DFT results

titanium monoselenide (TiSe) [Pnma] / AM05 / calculated band gap: 0.00 eV
iron(III) antimonate (FeSbO4) [I41md], +2.4% biaxial strain parallel to (001), zero out-of-plane strain / HSE06 / calculated band gap: 2.75 eV
NaSrGeNbO6 [F-43m] / HSE06 / calculated band gap: 4.67 eV
Ru8Ga [I4/mmm], same cell size and shape as Cu8Ga / HSEsol / calculated band gap: 0.00 eV
Pt4S [P-421c], under 2.5 GPa pressure / SCAN / calculated band gap: 0.00 eV
4H-germanium, +4.5% [11-20]/[1-100] shear strain / MVS / calculated band gap: 0.48 eV
MgVO3 [Cmcm], +2.4% biaxial strain in the (100) plane / TASK / calculated band gap: 1.63 eV
RuAgF6 [R-3], -1.2% uniaxial strain along [0001] / PBEsol0 / calculated band gap: 3.01 eV
In2GaS [Cmcm], (010) biaxial strain, ε = -3% / HSE06 / calculated band gap: 0.00 eV
HfPdNi2Si4 [Pm], -1.2% strain applied along the [001] axis / LDA / calculated band gap: 0.00 eV
SnPb5S2Se4 [C2/m] / HSE06 / calculated band gap: 0.51 eV
SbNi2GaO6 [R3] / PBEsol+DMFT / calculated band gap: 2.48 eV
PbCdSn4Te6 [P2/m], at 6 GPa / HSE06 / calculated band gap: 0.00 eV
Cs2NaNbOH5 [I4mm] / PBEsol+DMFT / calculated band gap: 1.44 eV
infinite-layer GdNiO2 / HSEsol / calculated band gap: 0.00 eV
C13H6F3I2N [P212121] / B1WC / calculated band gap: 3.38 eV
tungsten thiotetrabromide (WSBr4) [P-1], under 1 GPa pressure / LDA / calculated band gap: 1.15 eV
BaLi2GeSSe3 [P1] / BEEF-vdW / calculated band gap: 1.69 eV
Co2Ga2Se5 [P-3m1], under 4.5 GPa pressure / HSE06 / calculated band gap: 0.00 eV
PbGe3S2Te2 [R-3m] / HSE06 / calculated band gap: 0.70 eV
cuprite (copper(I) oxide), +2.25% [110]/[001] shear strain / PBEsol / calculated band gap: 0.54 eV; vs lab value: unstrained Cu2O (cuprite, Pn-3m): band gap = 2.2 eV
TlAgSe [P4/nmm] / rev-vdW-DF2 / calculated band gap: 0.19 eV
NaCa4Ta3O12 [Im-3m] / PBEsol / calculated band gap: 2.95 eV
YCo3 [R-3m], +2.4% [0001] uniaxial strain, lateral dimensions fixed / PBEsol / calculated band gap: 0.00 eV
La2AgAuSn4 [Amm2] / HSE06 / calculated band gap: 0.00 eV
Ga2Al4AsBi5 [P3m1], same cell size and shape as Ga2Al4AsSb5 / LDA / calculated band gap: 0.00 eV
Fe4Co3Pd [I4/mmm] / PBEsol+DMFT / calculated band gap: 0.00 eV
MnPdPtO6 [P-31c], no spin / HSE06 / calculated band gap: 0.00 eV
alpha-nickel molybdate [C2/m] / HSE06 / calculated band gap: 4.17 eV; vs lab value: band gap = 2.0 eV
krypton (Kr) [P63/mmc], under 0.5 GPa pressure / DD-RSH-CAM / calculated band gap: 12.24 eV; vs lab value: Kr (solid) at ambient pressure: band gap = 11.6 eV (between occupied and unoccupied single-particle bands)
TeSeO4 [Ima2], (100) biaxial strain, ε = -3% / HSE06 / calculated band gap: 3.94 eV
SiGe7 [P-4m2], +3% uniaxial strain along [001] / M06 / calculated band gap: 1.06 eV